DFT results

Formula & Space group & System & Theory & Remark & Surface energy γ [J/m²] & experiment \\
\hline
monoclinic ZnGeN₂ & P2₁/c & (010) slab, d_slab = 6.4 Å & DFT (LDA) & doubtful: it includes the strain energy of another functional's geometry & 1.53 & - \\
trigonal YNaOS & P3m1 & (112̄0) slab, d_slab = 6.4 Å & DFT-PBEsol & - & 0.47 & - \\
bcc Fe & Im3̄m & (110) slab, d_slab = 9.8 Å & DFT-PBE & doubtful: it includes the strain energy of another functional's geometry & 2.54 & Fe (Im-3m): mean surface energy = 2 J/m² (rounded value) \\
rhombohedral intermetallic AuCu₃ & R3̄m & (112̄0) slab, d_slab = 8.1 Å & DFT-PBE & doubtful: it includes the strain energy of another functional's geometry & 1.45 & - \\